Computed values

Nb2AlC MAX phase, Ca substituting for Nb (Ca(Nb)), 25% Ca doping
functional: r2SCAN+SOC
density of electronic states g(E) within roughly 0.4 eV on either side of the Fermi level: 0.505 states/eV per atom

hexagonal tantalum diboride, Sb substituting for Ta (Sb(Ta)), 4.17% Sb doping
functional: PBEsol
density of electronic states g(E) within roughly 0.4 eV on either side of the Fermi level: 0.309 states/eV per atom

Co4 Ga3 Ge1 (space group P4/mmm), (110) slab, 8.0 Å thick
functional: LDA
remark: doubtful: it includes the strain energy of another functional's geometry
surface energy per unit area: 1.72 J/m2

Al6 Cu2 Ru1 (space group P-3m1), Zn substituting for Cu (Zn(Cu)), 1 out of 8
functional: r²SCAN
length of lattice vector a: 4.044 angstrom
lattice constant c: 10.29 angstrom
mean dopant–neighbour distance over the 8 closest atoms: 2.582 angstrom
relative change in volume per atom: 0.692 %

Ge3 Si1 (space group R3m), In substituting for Ge (In(Ge)) (site 1 of 6), 1 out of 24
functional: LDA
remark: doubtful
net μ_spin per cell: 0.001 μ_B
largest single-site spin moment (m_max): 0.000 μ_B

Ca1 Fe1 N1 P1 (space group P4/nmm), Na substituting for Ca (Na(Ca)), 1 out of 8
functional: optB88-vdW
density of electronic states g(E) within roughly 0.4 eV on either side of the Fermi level: 0.338 states/eV per atom

Cd3 O8 Zn5 (space group Pm)
functional: HSE06
calculated band-gap energy: 1.42 eV

Cd1 Mg1 Te10 Zn8 (space group P1), neutral antisite Zn on the Te sublattice (Zn(Te)) (site 8 of 10), vs. pure elements, 40 atoms/cell
functional: TM
remark: doubtful: it includes the strain energy of another functional's geometry
defect formation energy: 3.65 eV

Hf1 Se10 Sn4 (space group C2/m), As substituting for Se (As(Se)) (site 4 of 5), 1 out of 20
functional: r2SCAN+rVV10
calculated occupied-unoccupied gap: 0.000 eV

Pd1 Ti2, thin (101)-oriented layer, with a thickness of about 12 Å
functional: WC
density of electronic states g(E) within roughly 0.2 eV on either side of the Fermi level: 0.990 states/eV per atom

potassium chromium disulfide (space group R3m), neutral O at an interstitial site (O(i)), 28-atom simulation cell
functional: B3PW91
calculated widest band gap in the vicinity of the Fermi level: 2.768 eV
calculated occupied-unoccupied gap: 2.768 eV
net μ_spin per cell: 21 μ_B
largest single-site spin moment (m_max): 3.078 μ_B

Cl3 Hg1 Tl1 (space group Pnma), Pb substituting for Tl (Pb(Tl)), 1 out of 8
functional: r²SCAN
length of lattice vector a: 9.132 angstrom
unit-cell edge length b: 4.440 angstrom
lattice constant c: 14.07 angstrom
mean dopant–neighbour distance over the 8 closest atoms: 3.206 angstrom
relative change in volume per atom: -0.020 %

Co1 Mn3 (space group P6_3/mmc), Fe substituting for Mn (Fe(Mn)), 1 out of 18
functional: r²SCAN
length of lattice vector a: 4.914 angstrom
lattice constant c: 3.904 angstrom
mean dopant–neighbour distance over the 12 closest atoms: 2.426 angstrom
relative change in volume per atom: -0.228 %

Ag1 Bi1 Sr2 (space group Fm-3m), (110) slab, 11.2 Å thick
functional: r2SCAN+D4
surface energy per unit area: 0.59 J/m2

In4 Mg1 Mn1 S8 (space group R3m), P substituting for S (P(S)) (next to 3 In and 1 Mg), 1 out of 16
functional: r2SCAN+rVV10
remark: not the ground state; doubtful: it includes the strain energy of another functional's geometry
substitutional energy: 2.50 eV

Ni6 P2 Sr1 (space group P4/mmm), neutral Ni-site vacancy (V(Ni)) (14-fold site), 36-atom simulation cell
functional: r2SCAN+rVV10
remark: doubtful
net μ_spin per cell: 7.011 μ_B

L12 FePd3, Mn substituting for Fe (Mn(Fe)), 1 out of 8
functional: PET-OMat-S (machine-learned potential)
substitutional energy: -0.64 eV

Al2 Mg7 Zn2 (space group C2/m), (010) slab, 8.2 Å thick
functional: HSE06
calculated band-gap energy: 0.00 eV

Fe8 Mn1 Pd3 (space group Pmmm)
functional: HSEsol
density of electronic states g(E) within roughly 0.4 eV on either side of the Fermi level: 0.382 states/eV per atom
spin polarisation in the vicinity of the Fermi level: -40.33 %
largest single-site spin moment (m_max): 4.029 μ_B

N1 Nb3 (space group Pnma), (100) slab, 13.7 Å thick
functional: PBEsol
work function Φ: 3.72 eV

Ba2La2SbAs (space group Cmcm)
functional: r2SCAN+SOC
volume: 36.3 Å3/atom

In3 Ir2 Mg3 Pd1, thin (10-10)-oriented layer, film thickness ~13 Å, plane indexed on the ordered lattice, Ga replacing the outermost In atoms
functional: LDA
calculated band-gap energy: 0.00 eV

In1 Ni8 (space group I4/mmm), (110) slab, 10.7 Å thick
functional: r²SCAN
net magnetic moment μ: 0.51 μB per atom

Co2 Fe13 Ni1 (space group P4/mmm), Pd substituting for Co (Pd(Co)) (site 1 of 2), 1 out of 4
functional: PBEsol
density of electronic states g(E) within roughly 0.4 eV on either side of the Fermi level: 0.912 states/eV per atom
spin polarisation in the vicinity of the Fermi level: -8.64 %
net μ_spin per cell: 70.76 μ_B
largest single-site spin moment (m_max): 2.594 μ_B

Co1 Ru2 (space group P-3m1), (0001) slab, 6.3 Å thick
functional: PBEsol+SOC
density of electronic states g(E) within roughly 0.2 eV on either side of the Fermi level: 1.224 states/eV per atom
largest single-site spin moment (m_max): 0.780 μ_B
largest orbital moment magnitude on any atom: 0.042 μ_B

Ga4PSb3 (space group R3m), Sn substituting for Sb (site 2 of 3), 1 in 12
functional: r²SCAN
length of lattice vector a: 4.211 angstrom
lattice constant c: 41.59 angstrom
mean dopant–neighbour distance over the 4 closest atoms: 2.592 angstrom
relative change in volume per atom: -0.114 %

Mo3IrPtAl3 (space group R3), neutral Ir vacancy, 32-atom cell
functional: HSE06
density of electronic states g(E) within roughly 0.4 eV on either side of the Fermi level: 0.503 states/eV per atom

Ca3 Pd1 Zn8 (space group C2/m), Cd substituting for Ca (Cd(Ca)) (16-fold site), 1 out of 9
functional: PET-OMat-S (machine-learned potential)
substitutional energy: 0.55 eV

Al1 Mg1 Pd2 (space group P4/mmm)
functional: LAK
density of electronic states g(E) within roughly 0.4 eV on either side of the Fermi level: 0.364 states/eV per atom

SrLaTeSe (space group R3m), neutral Se vacancy, 28-atom cell
functional: r2SCAN+D3(BJ)-ATM
density of electronic states g(E) within roughly 0.4 eV on either side of the Fermi level: 0.497 states/eV per atom

Nb1 O8 Ti1 W2 (space group Pmm2), Pd substituting for W (Pd(W)) (site 2 of 2), 1 out of 4
functional: HSE06
substitutional energy: -1.28 eV

F6 Ga1 Na1 Sn1 (space group P312), neutral Cu at an interstitial site (Cu(i)), 27-atom simulation cell
functional: PBEsol
net μ_spin per cell: 1 μ_B
largest single-site spin moment (m_max): 0.378 μ_B